Calculated properties

- Ni8Ga4N [P4/mmm, no. 123]: r2SCAN bulk modulus 192 GPa
- Ca2Bi2O7 [P3121, no. 152]: r2SCAN bulk modulus 118 GPa
- ZrTaN2 [P63/mmc, no. 194]: r2SCAN bulk modulus 306 GPa
- HfTa2B2 [P4/mbm, no. 127]: r2SCAN bulk modulus 229 GPa